DFT results

Q: What does optB88-vdW//rev-vdW-DF2 give for HI adsorbed on Mo(111) (remark: the same calculation in rev-vdW-DF2 missed its lab check)?
A: The adsorption energy E_ads (negative = bound) is -0.76 eV.

Q: What does r2SCAN+rVV10 give for the etch step *InF + F2(g) → *InF-F + F (on 1 P) (F2 splitting its F-F bond; once the site has reacted with 1 F2) on pristine InP(110) surface (1.47 nm^2 surface supercell) (remark: not checked against measurements)?
A: The energy of adsorption before the reaction step (negative if bound) is -0.24 eV and the reaction energy ΔEr from the isolated reactants to the product is -6.00 eV.

Q: What does r²SCAN give for an In atom (with a share of the trapped electrons; neighbours O at 2.09, 2.11, 2.16 and 2.30 Å; nearest metal In at 2.80 Å; 2.07 Å from the defect) at an O vacancy holding one H (charge -1; as H on metal; the missing O was bonded to 2 In and 1 Zn; nearest metals In at 1.7 Å, In at 2.1 Å, Zn at 2.1 Å, In at 3.4 Å and In at 3.5 Å) in amorphous In-Ga-Zn-O (In:Ga:Zn = 4:2:3) (remark: such values missed their lab check, which had only other elements; a learned potential made the glass; metals trap two of the electrons, and in HSE06 such forms are almost never as stable as charge +1)?
A: The ¹¹⁵In NQCC (C_Q) is -201 MHz and the quadrupolar asymmetry parameter ηQ is 0.54.

Task: estimate the ωB97M-V with measured sublimation enthalpies result for the reaction Co(CO)3(NO)(g) → Co(s) + 3 CO(g) + NO(g) (remark: this method missed its lab check).
Answer: ΔH_rxn(298 K) 0.49 eV

Q: What does r²SCAN give for N on O's site next to interstitial H in MgO in Fm-3m (charge 0, C3v symmetry, local vibrational mode: the highest of 2, mainly a stretch of N-H)?
A: The change in harmonic wavenumber upon deuteration at the defect's H site is -931.8 cm⁻¹, the ratio of harmonic wavenumbers before and after replacing the H atom in the defect with deuterium is 1.368 and the isotopic shift in harmonic frequency on replacing the defect's ¹⁴N with ¹⁵N is -7.7 cm⁻¹.

Task: estimate the RPBE//rev-vdW-DF2 result for the reaction RuO(Cp)* → Ru(Cp)* + O* on Ru(10-11).
Answer: activation energy from the adsorbed reactant 0.13 eV

Task: estimate the r2SCAN+rVV10//rev-vdW-DF2 result for the reaction CH3N* → CH3* + N* on Si/Ti-terminated Ti5Si3(0001) (remark: the same calculation in rev-vdW-DF2 missed its lab check; run without spin, with rev-vdW-DF2's change with spin added; the program warned about an electronic state).
Answer: activation energy from the adsorbed reactant 1.49 eV

Q: What does r2SCAN+rVV10 give for initially bare, fully dehydroxylated (siloxane-bridged) α-quartz SiO2(0001) after loss of 2.8 O/nm² and uptake of 2 Cl per O lost (1.44 nm^2 surface supercell) (remark: a rebuilt layer, which a real surface needn't reach)?
A: The mean net atomic charge (Bader) before modification, surface Si that gains 1 added Cl neighbours is 3.35 e, the mean Bader charge of surface Si bonded to 1 added Cl, after modification is 3.30 e, the mean interatomic distance, prior to modification, along the Si–O back bonds that stay intact, for surface Si binding 1 added Cl is 1.610 angstrom and the mean Si–O back-bond length after modification, intact back bonds of surface Si bonded to 1 added Cl is 1.613 angstrom.